| Crystal | Space group | Functional | E_f [eV/atom] |
|---|---|---|---|
| cubic Nb₃Cr₃N | Fd3̄m, #227 | r2SCAN | -0.34 |
| La2SnS5 | Pbam | r2SCAN+rVV10 | -1.83 |